We ran r2SCAN+rVV10 on tetragonal SnP2O4F5 (#126) (window: 120 400) and found that its Raman shift of the strongest line from 120 to 400 cm⁻¹ is 153 cm-1, its Raman efficiency of the most intense line between 120 and 400 cm⁻¹ is 46.6 10⁻⁹ per cm and steradian, its combined scattering efficiency of all Raman peaks from 120 to 400 cm⁻¹ (longitudinal optical phonons omitted) is 108.0 10⁻⁹ per cm and steradian, its integrated intensity of the strongest Raman peak between 120 and 400 cm⁻¹ relative to the whole spectrum is 19 % and its highest zone-centre vibrational wavenumber excluding the longitudinal-optical (LO) shift is 1211 cm-1. When Li2MoO3 (P-1) is calculated with r2SCAN+U, the maximum local magnetic moment is 0.94 μB and the magnetization is 0.00 T.